amorphous phase of In-Ga-Zn-O with 2:1:3 cation stoichiometry, Zn atom (neighbours O at 2.01, 2.01, 2.04, 2.11 and 2.16 Å; nearest metal Zn at 2.92 Å; 2.62 Å from the defect) at interstitial H (charge +1; as a hydroxyl; nearest metals Zn at 2.3 Å, Zn at 2.5 Å, Zn at 2.5 Å, Zn at 2.6 Å and Ga at 2.8 Å) / HSE06 on r2SCAN geometries (remark: such values missed their lab check; a learned potential made the glass) / quadrupole coupling C_Q of ⁶⁷Zn 13.9 MHz / field-gradient asymmetry η 0.75
amorphous Ga-Zn oxide (Ga:Zn = 1:1), Zn atom (bonded to 4 O; to 5 O without the defect; 2.26 Å from the defect) at an O vacancy (charge 0; the missing O was bonded to 2 Ga and 1 Zn; nearest metals Ga at 1.5 Å, Ga at 1.6 Å, Zn at 2.3 Å, Zn at 3.3 Å and Ga at 3.6 Å) / r2SCAN (remark: such values missed their lab check; a learned potential made the glass) / quadrupole coupling C_Q of ⁶⁷Zn 22.1 MHz / field-gradient asymmetry η 0.65
amorphous Ga-Zn oxide (Ga:Zn = 2:1), Zn atom (bonded to 4 O; 3.59 Å from the defect) at interstitial H (charge +1; as a hydroxyl; nearest metals Ga at 2.3 Å, Zn at 2.6 Å, Zn at 2.6 Å, Ga at 3.0 Å and Zn at 3.3 Å) / HSE06 on r2SCAN geometries (remark: such values missed their lab check; a learned potential made the glass) / quadrupole coupling C_Q of ⁶⁷Zn -31.2 MHz
amorphous phase of In-Ga-Zn-O with 1:4:1 cation stoichiometry, Zn atom (bonded to 4 O; 3.71 Å from the defect) at interstitial H (charge -1; as H on metal; nearest metals Ga at 1.6 Å, Ga at 1.6 Å, Ga at 2.5 Å, Ga at 3.1 Å and Ga at 3.3 Å) / LAK on r2SCAN geometries (remark: such values missed their lab check; a learned potential made the glass; usually not the lowest form at this charge; includes a lasting rearrangement of the glass) / quadrupole coupling C_Q of ⁶⁷Zn -24.3 MHz
gallium zinc oxide (amorphous, 1 Ga per 5 Zn), Zn atom (bonded to 4 O; 2.52 Å from the defect) at an O vacancy holding one H (charge +1; as H on metal; the missing O was bonded to 1 Ga and 3 Zn; nearest metals Ga at 1.8 Å, Zn at 2.0 Å, Zn at 2.5 Å, Zn at 2.7 Å and Ga at 3.2 Å) / r2SCAN (remark: such values missed their lab check; a learned potential made the glass) / quadrupole coupling C_Q of ⁶⁷Zn 28.8 MHz / field-gradient asymmetry η 0.76
amorphous phase of In-Ga-Zn-O with 1:2:1 cation stoichiometry, Zn atom (bonded to 5 O at 1.98 to 2.16 Å), defect-free, quenched sample 5 / r2SCAN with semicore states (remark: such values missed their lab check; a learned potential made the glass) / quadrupole coupling C_Q of ⁶⁷Zn -14.4 MHz
amorphous In-Ga-Zn oxide (In:Ga:Zn = 3:2:1), Zn atom (bonded to 4 O; 3.98 Å from the defect) at an O vacancy holding two H (charge 0; as two H on metals; the missing O was bonded to 1 In and 2 Ga; nearest metals Ga at 2.1 Å, In at 2.1 Å, Ga at 2.4 Å, Ga at 3.2 Å and In at 3.7 Å) / LAK on r2SCAN geometries (remark: such values missed their lab check; a learned potential made the glass) / quadrupole coupling C_Q of ⁶⁷Zn 27.3 MHz
amorphous phase of In-Ga-Zn-O with 1:1:4 cation stoichiometry, Zn atom (bonded to 5 O; 3.63 Å from the defect) at an O vacancy holding one H (charge +1; as H on metal; the missing O was bonded to 1 Ga and 2 Zn; nearest metals Ga at 1.8 Å, Zn at 2.1 Å, Zn at 2.8 Å, Zn at 3.2 Å and Zn at 3.3 Å) / r2SCAN (remark: such values missed their lab check; a learned potential made the glass) / quadrupole coupling C_Q of ⁶⁷Zn -20.5 MHz / field-gradient asymmetry η 0.83
indium zinc oxide (amorphous, 1 In per 5 Zn), Zn atom (bonded to 4 O; 3.85 Å from the defect) at an O vacancy (charge +2; the missing O was bonded to 4 Zn; nearest metals Zn at 1.7 Å, Zn at 2.4 Å, Zn at 2.7 Å, Zn at 2.9 Å and In at 3.1 Å) / LAK on r2SCAN geometries (remark: such values missed their lab check; a learned potential made the glass; includes a lasting rearrangement of the glass) / quadrupole coupling C_Q of ⁶⁷Zn 30.4 MHz
amorphous In-Ga-Zn oxide (In:Ga:Zn = 3:1:1), Zn atom (bonded to 4 O; 2.42 Å from the defect) at an O vacancy with one H 2.7 Å away (charge -1; as H on metal; the missing O was bonded to 2 In and 1 Ga; the metals nearest to the vacant site are In at 1.5 Å, Ga at 1.7 Å, In at 2.9 Å, Zn at 3.2 Å and In at 3.3 Å) / LAK on r2SCAN geometries (remark: such values missed their lab check; a learned potential made the glass; metals trap two of the electrons, and in HSE06 such forms are almost never as stable as charge +1; includes a lasting rearrangement of the glass; the sign means little, as η is near 1) / quadrupole coupling C_Q of ⁶⁷Zn 18.2 MHz
amorphous phase of In-Ga-Zn-O with 1:3:6 cation stoichiometry, Zn atom (bonded to 4 O at 1.91 to 2.07 Å), defect-free, quenched sample 6 / r2SCAN with semicore states (remark: such values missed their lab check; a learned potential made the glass) / quadrupole coupling C_Q of ⁶⁷Zn 31.7 MHz
amorphous phase of In-Ga-Zn-O with 1:3:2 cation stoichiometry, Zn atom (bonded to 4 O at 1.94 to 2.06 Å), defect-free, quenched sample 8 / r2SCAN with semicore states (remark: such values missed their lab check; a learned potential made the glass) / quadrupole coupling C_Q of ⁶⁷Zn -19.4 MHz
amorphous In-Zn oxide (In:Zn = 1:1), Zn atom (bonded to 4 O at 1.96 to 2.00 Å) (the lower in coupling of 2 such), defect-free, quenched sample 6 / r2SCAN with semicore states (remark: such values missed their lab check; a learned potential made the glass) / quadrupole coupling C_Q of ⁶⁷Zn 20.2 MHz
indium zinc oxide (amorphous, 1 In per 2 Zn), Zn atom (bonded to 5 O; to 4 O without the defect; 3.16 Å from the defect) at interstitial H (charge -1; as a hydroxyl; nearest metals Zn at 2.5 Å, In at 2.8 Å, Zn at 2.9 Å, Zn at 3.1 Å and In at 3.1 Å) / r2SCAN (remark: such values missed their lab check; a learned potential made the glass; it may ionize in a larger cell; metals trap two of the electrons, and in HSE06 such forms are almost never as stable as charge +1) / quadrupole coupling C_Q of ⁶⁷Zn -29.5 MHz / field-gradient asymmetry η 0.55
amorphous phase of In-Ga-Zn-O with 5:1:3 cation stoichiometry, Zn atom (bonded to 4 O; 3.91 Å from the defect) at an O vacancy (charge +2; the missing O was bonded to 1 In and 3 Zn; nearest metals Zn at 2.2 Å, In at 2.2 Å, Zn at 2.3 Å, Zn at 2.3 Å and In at 2.8 Å) / LAK on r2SCAN geometries (remark: such values missed their lab check; a learned potential made the glass) / quadrupole coupling C_Q of ⁶⁷Zn -21.6 MHz
amorphous In-Zn oxide (In:Zn = 1:3), Zn atom (bonded to 4 O; 3.76 Å from the defect) at an O vacancy (charge 0; the missing O was bonded to 1 In and 3 Zn; nearest metals Zn at 1.5 Å, Zn at 1.5 Å, In at 2.1 Å, Zn at 2.5 Å and Zn at 3.0 Å) / r2SCAN (remark: such values missed their lab check; a learned potential made the glass; it may ionize in a larger cell) / quadrupole coupling C_Q of ⁶⁷Zn 17.2 MHz / field-gradient asymmetry η 0.85